Calculated properties

With r2SCAN, we obtain for the 193Ir Mössbauer spectrum of NiRhIrPt [P4mm] an Ir IS vs. Ir metal of 0.60 mm/s.
Calculations on YLi2SbS4 [Imma, no. 74] with r2SCAN yield a VB1–VB2 splitting of 0.07 eV.
Calculations on GaZn2Pt4Hf [P4/mmm, no. 123] with r2SCAN yield a maximum ρλ over the transport axes of 109 ×10⁻¹⁶ Ω m².
Calculations on Ta2Mn3Ru [P63/mmc] with r2SCAN yield a bulk modulus of 177 GPa.
Calculations on NaPuTeSe [R3m] with r²SCAN+rVV10 yield a Pu atomic magnetic moment μ(Pu) of 4.86 Bohr magnetons, a Te atomic magnetic moment μ(Te) of -0.09 Bohr magnetons and a Se atomic magnetic moment μ(Se) of -0.07 Bohr magnetons.
With r2SCAN, we obtain for CrW5 [Cmmm, no. 65] an Im ε_inter at ħω = 3 eV of 21 and an Im ε_inter at ħω = 5 eV of 22.
Calculations on Ba5Sb3F [I4/mcm, no. 140] with r²SCAN+rVV10 yield a ⟨q_Bader⟩(Ba) of 1.31 e, a ⟨q_Bader⟩(Sb) of -1.88 e and a ⟨q_Bader⟩(F) of -0.88 e.
With r2SCAN, we obtain for RhCaSi2 [Pnma, no. 62] a 450 nm reflectance of 41 %, a 550 nm reflectance of 55 %, a 633 nm reflectance of 58 % and a 650 nm reflectance of 58 %.